First-principles data

stannite Cu2ZnGeSe4 (I-42m), +3% uniaxial strain along [110] by PBEsol => computed bandgap energy 0.00 eV [measured: unstrained Cu2ZnGeSe4 (phase not stated): band gap 1.57 eV (300 K, direct, average or recommended value)]